DFT results

Ge(001)-(2×1) surface terminated with hydrogen except at the reaction site, those unreacted Ge-H bonds that were held in place (15 per cell) around the step GeH3* → GeH* + H2(g) (at the two atoms of one dimer (Ge-GeH3 and Ge-H)), 2.6 nm² surface cell by finite-field PBEsol (remark: not checked against measurements; each bond is taken as a local mode) => total stretching-mode intensity I_IR before the reaction step (surface-normal field) 327 km/mol